First-principles data

Mg2MnNi3(10-10) (P6_3/mmc), 8.4 Å slab / HISS / density of states within about 0.2 eV of the Fermi level 0.266 states/eV per atom / spin polarisation near the Fermi level -21.36 % / largest spin moment on one atom 4.031 μB